Ge2CO6 (space group C222) by r2SCAN+D3(BJ) (remark: doubtful: it includes the strain energy of another functional's geometry) -> formation energy -1.35 eV/atom
NbVCSi (space group R3m) by optB88-vdW -> formation energy -0.39 eV/atom
Mo2AlCuSe8 (space group P2) by r2SCAN meta-GGA -> formation energy -0.34 eV/atom
Ir2Co2GeSi3 (space group Pm) by SevenNet-l3i5 (machine-learned potential) -> formation energy -0.53 eV/atom
TiAl3 (space group Pmm2) by LAK (remark: doubtful: it includes the strain energy of another functional's geometry) -> formation energy -0.26 eV/atom; vs expt.: TiAl3 (I4/mmm): formation enthalpy = -142.26 kJ/mol (298 K)
ZrHf3S8 (space group P-4m2) by DFT (PBE) -> formation energy -1.31 eV/atom
SbGa2As3 (space group P3m1) by rSCAN -> formation energy -0.13 eV/atom
ZrPbCO (space group P3m1) by SevenNet-l3i5 (machine-learned potential) (remark: doubtful: it includes the strain energy of another functional's geometry) -> formation energy -0.70 eV/atom
AlInCuCo (space group P4mm) by DFT (PBE) -> formation energy -0.14 eV/atom
Bi2TiLa3O9 (space group Cmmm) by DFT (PBEsol) -> formation energy -2.27 eV/atom
LiNbNCl (space group P-6m2) by DFT (PBEsol) -> formation energy -0.86 eV/atom
Al2InBAs4 (space group R3m) by DFT (PBEsol) (remark: doubtful: it includes the strain energy of another functional's geometry) -> formation energy -0.06 eV/atom
NiCo3 (space group P63/mmc) by DFT (PBEsol) -> formation energy -0.02 eV/atom
RuNbSr2O6 (space group I4/m) by optB86b-vdW (remark: doubtful: it includes the strain energy of another functional's geometry) -> formation energy -2.70 eV/atom
NiPtFeMn (space group P3m1) by revPBE (remark: doubtful: it includes the strain energy of another functional's geometry) -> formation energy 0.07 eV/atom
Mn3ZrLi2O8 (space group Cc) by PBE+U -> formation energy -2.48 eV/atom